Computed values

Q: What does LAK ΔSCF on r²SCAN geometries give for an In atom (with a share of the trapped electrons; neighbours O at 2.10, 2.11, 2.23 and 2.36 Å; nearest metal In at 2.70 Å; 1.76 Å from the defect) at an O vacancy (charge 0; the missing O was bonded to 2 In and 1 Zn; nearest metals In at 1.8 Å, In at 1.8 Å, Zn at 2.9 Å, Zn at 3.4 Å and Ga at 3.6 Å) in amorphous InGaZnO₄ (a-InGaZnO₄) (remark: not checked against measurements; a learned potential made the glass)?
A: The core-level In 3d binding-energy shift (relative to its element's mean in the defect-free film) is -0.51 eV.

Task: estimate the r²SCAN ΔSCF result for an In atom (with a share of the trapped electrons; neighbours O at 2.15, 2.21, 2.24 and 2.62 Å; nearest metal Zn at 2.62 Å; 3.01 Å from the defect) at interstitial H (charge -1; as a hydroxyl; nearest metals Zn at 2.3 Å, Zn at 2.6 Å, Zn at 2.6 Å, Zn at 2.6 Å and Zn at 2.7 Å) in amorphous oxide of In and Zn in the atomic ratio 1:2 (remark: not checked against measurements; a learned potential made the glass; it may ionize in a larger cell; metals trap two of the electrons, and in HSE06 such forms are almost never as stable as charge +1; without the cell's charged background, about 0.2 eV higher per unit of positive charge).
Answer: core-level In 3d binding-energy shift (relative to its element's mean in the defect-free film) -0.34 eV

Q: What does r²SCAN ΔSCF give for an In atom (with a share of the trapped electrons; neighbours O at 2.13, 2.14, 2.17 and 2.52 Å; nearest metal Ga at 2.73 Å; 2.66 Å from the defect) at interstitial H (charge -1; as a hydroxyl; nearest metals Ga at 2.4 Å, Zn at 2.6 Å, In at 2.7 Å, In at 2.7 Å and Zn at 3.0 Å) in amorphous oxide with a metal composition of In:Ga:Zn = 1:3:6 (remark: not checked against measurements; a learned potential made the glass; metals trap two of the electrons, and in HSE06 such forms are almost never as stable as charge +1; without the cell's charged background, about 0.2 eV higher per unit of positive charge)?
A: The core-level In 3d binding-energy shift (relative to its element's mean in the defect-free film) is -0.31 eV.

Q: What does HSE06 ΔSCF on r²SCAN geometries give for a metal with a share of the trapped electrons at an O vacancy (charge 0) in amorphous oxide of In and Ga in the atomic ratio 3:1 (remark: not checked against measurements; a learned potential made the glass; some sites may ionize in a larger cell; some sites aren't minima in HSE06; some sites include a lasting rearrangement of the glass)?
A: The core-level In 3d binding-energy shift (relative to its element's mean in the defect-free film, mean over 16 sites where that is In) is -0.41 eV, the core-level In 3d binding-energy shift (relative to its element's mean in the defect-free film, lowest of 16 sites where that is In) is -0.61 eV, the core-level In 3d binding-energy shift (relative to its element's mean in the defect-free film, highest of 16 sites where that is In) is -0.14 eV, the scatter (1σ) of the core-level In 3d binding-energy shift (over 16 sites where that is In) is 0.13 eV, the core-level In 3d binding-energy shift (relative to its element's mean in the defect-free film, mean over the 3 sites where it's bonded to 3 O) is -0.51 eV and the core-level In 3d binding-energy shift (relative to its element's mean in the defect-free film, mean over the 8 sites where it's bonded to 4 O) is -0.41 eV.

Q: What does LAK ΔSCF on r²SCAN geometries give for an In atom (neighbours O at 2.03, 2.07, 2.09 and 2.10 Å; nearest metal Zn at 3.23 Å; 2.64 Å from the defect) at interstitial H (charge +1; as a hydroxyl; nearest metals Zn at 2.5 Å, Zn at 2.6 Å, In at 2.6 Å, In at 2.6 Å and In at 2.8 Å) in amorphous oxide with a metal composition of In:Ga:Zn = 5:1:6 (remark: not checked against measurements; a learned potential made the glass; without the cell's charged background, about 0.2 eV higher per unit of positive charge)?
A: The core-level In 3d binding-energy shift (relative to its element's mean in the defect-free film) is 0.80 eV.

Task: estimate the LAK ΔSCF on r²SCAN geometries result for an In atom (with a share of the trapped electrons; neighbours O at 2.27, 2.28, 2.51 and 2.64 Å; nearest metal In at 2.96 Å; 1.62 Å from the defect) at an O vacancy (charge 0; the missing O was bonded to 2 In and 1 Zn; nearest metals In at 1.6 Å, In at 2.3 Å, Ga at 2.8 Å, Zn at 2.9 Å and Ga at 3.4 Å) in amorphous oxide with a metal composition of In:Ga:Zn = 3:2:1 (remark: not checked against measurements; a learned potential made the glass).
Answer: core-level In 3d binding-energy shift (relative to its element's mean in the defect-free film) 0.28 eV

Q: What does r²SCAN ΔSCF give for an In atom (with a share of the trapped electrons; neighbours O at 2.15, 2.16, 2.30, 2.37 and 2.48 Å; nearest metal In at 2.82 Å; 2.36 Å from the defect) at interstitial H (charge -1; as a hydroxyl; nearest metals In at 2.4 Å, Zn at 2.5 Å, In at 2.5 Å, In at 2.8 Å and In at 2.9 Å) in amorphous oxide with a metal composition of In:Ga:Zn = 4:1:1 (remark: not checked against measurements; a learned potential made the glass; metals trap two of the electrons, and in HSE06 such forms are almost never as stable as charge +1; includes a lasting rearrangement of the glass; without the cell's charged background, about 0.2 eV higher per unit of positive charge)?
A: The core-level In 3d binding-energy shift (relative to its element's mean in the defect-free film) is -0.23 eV.

Task: estimate the r²SCAN ΔSCF result for an In atom (with a share of the trapped electrons; neighbours O at 2.08, 2.17, 2.21 and 2.29 Å; nearest metal In at 2.82 Å; 2.67 Å from the defect) at interstitial H (charge -1; as a hydroxyl; nearest metals Zn at 2.4 Å, Ga at 2.5 Å, In at 2.7 Å, In at 2.7 Å and In at 2.7 Å) in amorphous In-Ga-Zn oxide (In:Ga:Zn = 2:1:3) (remark: not checked against measurements; a learned potential made the glass; metals trap two of the electrons, and in HSE06 such forms are almost never as stable as charge +1; includes a lasting rearrangement of the glass; without the cell's charged background, about 0.2 eV higher per unit of positive charge).
Answer: core-level In 3d binding-energy shift (relative to its element's mean in the defect-free film) -0.09 eV

Task: estimate the LAK ΔSCF on r²SCAN geometries result for an In atom (with a share of the trapped electrons; neighbours O at 2.22, 2.33 and 2.38 Å; nearest metal Zn at 3.20 Å; 1.74 Å from the defect) at an O vacancy (charge 0; the missing O was bonded to 2 In and 1 Zn; nearest metals In at 1.7 Å, Zn at 2.0 Å, In at 2.2 Å, In at 3.1 Å and Zn at 3.8 Å) in amorphous oxide of In and Zn in the atomic ratio 1:1 (remark: not checked against measurements; a learned potential made the glass).
Answer: core-level In 3d binding-energy shift (relative to its element's mean in the defect-free film) -0.09 eV

Task: estimate the LAK ΔSCF on r²SCAN geometries result for a metal with a share of the trapped electrons at an O vacancy (charge 0) in amorphous In₂O₃ (a-In₂O₃) (remark: not checked against measurements; a learned potential made the glass; most sites may ionize in a larger cell; some sites aren't minima in HSE06; some sites include a lasting rearrangement of the glass).
Answer: core-level In 3d binding-energy shift (relative to its element's mean in the defect-free film, mean over 21 sites where that is In) -0.30 eV, core-level In 3d binding-energy shift (relative to its element's mean in the defect-free film, lowest of 21 sites where that is In) -0.94 eV, core-level In 3d binding-energy shift (relative to its element's mean in the defect-free film, highest of 21 sites where that is In) 0.21 eV, scatter (1σ) of the core-level In 3d binding-energy shift (over 21 sites where that is In) 0.24 eV, core-level In 3d binding-energy shift (relative to its element's mean in the defect-free film, mean over the 4 sites where it's bonded to 3 O) -0.51 eV and core-level In 3d binding-energy shift (relative to its element's mean in the defect-free film, mean over the 11 sites where it's bonded to 4 O) -0.27 eV

Q: What does r²SCAN ΔSCF give for an In atom (neighbours O at 2.05, 2.16, 2.23, 2.28, 2.29, 2.33 and 2.56 Å; nearest metal Ga at 3.03 Å) in amorphous oxide of In and Ga in the atomic ratio 1:2 (defect-free, quenched sample 1) (remark: not checked against measurements; a learned potential made the glass)?
A: The core-level In 3d binding-energy shift (relative to its element's mean in the defect-free film) is -0.11 eV.

Q: What does LAK ΔSCF on r²SCAN geometries give for an In atom (with a share of the trapped electrons; neighbours O at 2.15, 2.27, 2.36 and 2.39 Å; nearest metal Zn at 2.91 Å; 2.65 Å from the defect) at interstitial H (charge -1; as a hydroxyl; nearest metals Zn at 2.3 Å, Zn at 2.5 Å, In at 2.6 Å, In at 2.6 Å and In at 2.9 Å) in amorphous oxide with a metal composition of In:Ga:Zn = 3:1:2 (remark: not checked against measurements; a learned potential made the glass; it may ionize in a larger cell; metals trap two of the electrons, and in HSE06 such forms are almost never as stable as charge +1; without the cell's charged background, about 0.2 eV higher per unit of positive charge)?
A: The core-level In 3d binding-energy shift (relative to its element's mean in the defect-free film) is -0.31 eV.

Q: What does HSE06 ΔSCF on r²SCAN geometries give for a metal with a share of the trapped electrons at interstitial H (charge -1; with two electrons trapped on metals) in amorphous oxide of In and Ga in the atomic ratio 2:1 (remark: not checked against measurements; a learned potential made the glass; without the cell's charged background, about 0.2 eV higher per unit of positive charge; some sites may ionize in a larger cell; some sites aren't minima in HSE06; some sites include a lasting rearrangement of the glass; most sites are probably less stable than at charge +1)?
A: The core-level In 3d binding-energy shift (relative to its element's mean in the defect-free film, mean over 11 sites where that is In) is -0.49 eV, the core-level In 3d binding-energy shift (relative to its element's mean in the defect-free film, lowest of 11 sites where that is In) is -1.10 eV and the core-level In 3d binding-energy shift (relative to its element's mean in the defect-free film, highest of 11 sites where that is In) is -0.10 eV.

Q: What does HSE06 ΔSCF on r²SCAN geometries give for an In atom (neighbours O at 2.05, 2.07, 2.14, 2.17 and 2.32 Å; nearest metal Ga at 3.02 Å; 2.72 Å from the defect) at interstitial H (charge +1; as a hydroxyl; nearest metals Zn at 2.3 Å, Zn at 2.4 Å, In at 2.7 Å, In at 2.8 Å and Ga at 2.9 Å) in amorphous oxide with a metal composition of In:Ga:Zn = 4:2:3 (remark: not checked against measurements; a learned potential made the glass; the structure isn't a minimum in HSE06; includes a lasting rearrangement of the glass; without the cell's charged background, about 0.2 eV higher per unit of positive charge)?
A: The core-level In 3d binding-energy shift (relative to its element's mean in the defect-free film) is 0.35 eV.

Task: estimate the r²SCAN ΔSCF result for an In atom (with a share of the trapped electrons; neighbours O at 2.08, 2.14, 2.23 and 2.28 Å; nearest metal In at 2.76 Å; 2.11 Å from the defect) at an O vacancy holding one H (charge -1; as H on metal; the missing O was bonded to 2 In and 1 Zn; nearest metals In at 1.6 Å, In at 2.1 Å, In at 2.2 Å, Zn at 2.6 Å and Zn at 3.1 Å) in amorphous oxide with a metal composition of In:Ga:Zn = 3:1:1 (remark: not checked against measurements; a learned potential made the glass; it may ionize in a larger cell; metals trap two of the electrons, and in HSE06 such forms are almost never as stable as charge +1; without the cell's charged background, about 0.2 eV higher per unit of positive charge).
Answer: core-level In 3d binding-energy shift (relative to its element's mean in the defect-free film) -0.40 eV

Q: What does HSE06 ΔSCF give for an In atom (bonded to 5 O at 2.03 to 2.34 Å; 2.4 Å from the defect's centre; 1.4 Å into the amorphous InGaZnO4 from the interface) at an O vacancy (charge +2; 0.4 Å into the amorphous SiO2 from the interface) in a stack of amorphous InGaZnO₄ capped with amorphous SiO₂ (model no. 2) (remark: atoms' shifts narrowly missed their lab check; one small model of the interface; includes a wider rearrangement of the stack)?
A: The core-level In 3d binding-energy shift (relative to the mean line inside the amorphous InGaZnO4 without the defect) is 1.28 eV.

Q: What does LAK ΔSCF on r²SCAN geometries give for an In atom (neighbours O at 2.11, 2.13, 2.15, 2.29, 2.31 and 2.36 Å; nearest metal Ga at 3.02 Å; 2.77 Å from the defect) at interstitial H (charge +1; as a hydroxyl; nearest metals Zn at 2.4 Å, In at 2.7 Å, Ga at 2.8 Å, In at 2.8 Å and Zn at 3.0 Å) in amorphous In-Ga-Zn oxide (In:Ga:Zn = 5:1:3) (remark: not checked against measurements; a learned potential made the glass; without the cell's charged background, about 0.2 eV higher per unit of positive charge)?
A: The core-level In 3d binding-energy shift (relative to its element's mean in the defect-free film) is 0.11 eV.

Q: What does HSE06 ΔSCF on r²SCAN geometries give for an In atom (neighbours O at 2.07, 2.07, 2.20, 2.23, 2.35 and 2.38 Å; nearest metal Zn at 3.21 Å; 2.74 Å from the defect) at interstitial H (charge +1; as a hydroxyl; nearest metals In at 2.6 Å, Zn at 2.6 Å, In at 2.7 Å, In at 3.1 Å and In at 3.2 Å) in amorphous In-Zn oxide (In:Zn = 2:1) (remark: not checked against measurements; a learned potential made the glass; includes a lasting rearrangement of the glass; without the cell's charged background, about 0.2 eV higher per unit of positive charge)?
A: The core-level In 3d binding-energy shift (relative to its element's mean in the defect-free film) is 0.00 eV.

Q: What does HSE06 ΔSCF on r²SCAN geometries give for an In atom (with a share of the trapped electrons; neighbours O at 2.14, 2.19, 2.41 and 2.44 Å; nearest metal Ga at 2.98 Å; 1.62 Å from the defect) at an O vacancy (charge 0; the missing O was bonded to 1 In and 2 Ga; nearest metals In at 1.6 Å, Ga at 1.7 Å, Ga at 2.9 Å, In at 3.1 Å and Zn at 3.4 Å) in amorphous oxide with a metal composition of In:Ga:Zn = 1:2:1 (remark: not checked against measurements; a learned potential made the glass; includes a lasting rearrangement of the glass)?
A: The core-level In 3d binding-energy shift (relative to its element's mean in the defect-free film) is -0.64 eV.

Q: What does HSE06 ΔSCF give for an In atom (bonded to 4 O at 2.08 to 2.29 Å and 1 In at 3.00 Å; 2.0 Å from the defect's centre; 6.0 Å into the amorphous InGaZnO4 from the interface) at an O vacancy (charge 0; 6.4 Å into the amorphous InGaZnO4 from the interface) in a stack of a-Al₂O₃ on a-InGaZnO₄ (remark: atoms' shifts narrowly missed their lab check; one small model of the interface)?
A: The core-level In 3d binding-energy shift (relative to the same atom without the defect) is -0.39 eV.

Q: What does HSE06 ΔSCF on r²SCAN geometries give for Si at the In position (SiIn) in zinc-blende indium(III) phosphide (charge +1, atom: In with 4 P at 2.55 to 2.63 Å, 4.1 Å from the defect) (remark: such values missed their lab check, which had only other elements; one k-point can split like atoms by about 0.3 eV)?
A: The core-level In 3d binding-energy shift (relative to the perfect crystal) is 0.31 eV.

Q: What does r²SCAN ΔSCF give for an In atom (neighbours O at 2.18, 2.24 and 2.29 Å; H at 1.86 Å; nearest metal Zn at 2.68 Å; 1.86 Å from the defect) at an O vacancy holding one H (charge -1; as H on metal; the missing O was bonded to 2 In, 1 Ga and 1 Zn; nearest metals In at 2.0 Å, In at 2.2 Å, Ga at 2.2 Å, Zn at 2.3 Å and Ga at 3.5 Å) in amorphous oxide with a metal composition of In:Ga:Zn = 1:3:2 (remark: not checked against measurements; a learned potential made the glass; metals trap two of the electrons, and in HSE06 such forms are almost never as stable as charge +1; without the cell's charged background, about 0.2 eV higher per unit of positive charge)?
A: The core-level In 3d binding-energy shift (relative to its element's mean in the defect-free film) is 0.16 eV.

Q: What does PBEsol ΔSCF on HSE06 geometries give for an In atom (bonded to 3 O at 2.06 to 2.35 Å and 2 P at 2.57 to 2.73 Å; 0.3 Å into the InP from the interface) in a stack of Al₂O₃/In-terminated InP(001) (remark: atoms' shifts narrowly missed their lab check; one small model of the interface)?
A: The core-level In 3d binding-energy shift (relative to the mean line inside the InP) is -0.11 eV, the initial-state part of the In 3d shift (relative to the mean line inside the InP) is -0.59 eV and the final-state (screening) part of the In 3d shift (relative to the mean line inside the InP) is 0.48 eV.

Q: What does HSE06 ΔSCF give for an In atom (bonded to 4 P at 2.52 Å; 7.7 Å into the In0.5Ga0.5P from the interface) in a stack of commensurately strained In₀.₅Ga₀.₅P on (001) GaAs (remark: atoms' shifts narrowly missed their lab check; one small model of the interface; the alloy is an ordered stand-in)?
A: The core-level In 3d binding-energy shift (relative to the mean line inside the In0.5Ga0.5P) is -0.01 eV.

Q: What does HSE06 ΔSCF give for an In atom (bonded to 5 O at 2.07 to 2.18 Å; 1.4 Å into the amorphous In2O3 from the interface) in a stack of a-HfO₂ on a-In₂O₃ (remark: atoms' shifts narrowly missed their lab check; one small model of the interface)?
A: The core-level In 3d binding-energy shift (relative to the mean line inside the amorphous In2O3) is -0.11 eV.

Q: What does HSE06 ΔSCF on r²SCAN geometries give for an In atom (neighbours O at 2.07, 2.12, 2.13, 2.14, 2.26 and 2.64 Å; nearest metal Ga at 3.03 Å; 2.43 Å from the defect) at interstitial H (charge +1; as a hydroxyl; nearest metals In at 2.4 Å, Ga at 2.5 Å, In at 2.6 Å, Ga at 3.0 Å and Ga at 3.4 Å) in amorphous oxide of In and Ga in the atomic ratio 1:5 (remark: not checked against measurements; a learned potential made the glass; without the cell's charged background, about 0.2 eV higher per unit of positive charge)?
A: The core-level In 3d binding-energy shift (relative to its element's mean in the defect-free film) is 0.00 eV.

Task: estimate the PBEsol ΔSCF on HSE06 geometries result for an In atom (bonded to 3 O at 2.04 to 2.13 Å and 1 N at 2.31 Å; bonded to the added N; 5.9 Å into the amorphous InGa3Zn2O8 from the interface) at an O vacancy with added N (charge +1; 6.7 Å into the amorphous InGa3Zn2O8 from the interface) in a stack of amorphous HfO2 on amorphous InGa3Zn2O8 (remark: atoms' shifts narrowly missed their lab check; one small model of the interface; includes a wider rearrangement of the stack).
Answer: core-level In 3d binding-energy shift (relative to the mean line inside the amorphous InGa3Zn2O8 without the defect) 0.24 eV, initial-state part of the In 3d shift (relative to the mean line inside the amorphous InGa3Zn2O8 without the defect) 0.36 eV and final-state (screening) part of the In 3d shift (relative to the mean line inside the amorphous InGa3Zn2O8 without the defect) -0.12 eV

Task: estimate the LAK ΔSCF on r²SCAN geometries result for an In atom (with a share of the trapped electrons; neighbours O at 2.19, 2.28, 2.39 and 2.47 Å; nearest metal In at 2.80 Å; 2.52 Å from the defect) at interstitial H (charge -1; as a hydroxyl; nearest metals Zn at 2.2 Å, In at 2.5 Å, In at 2.6 Å, Ga at 2.7 Å and Zn at 2.7 Å) in amorphous oxide with a metal composition of In:Ga:Zn = 2:2:1 (remark: not checked against measurements; a learned potential made the glass; metals trap two of the electrons, and in HSE06 such forms are almost never as stable as charge +1; includes a lasting rearrangement of the glass; without the cell's charged background, about 0.2 eV higher per unit of positive charge).
Answer: core-level In 3d binding-energy shift (relative to its element's mean in the defect-free film) 0.03 eV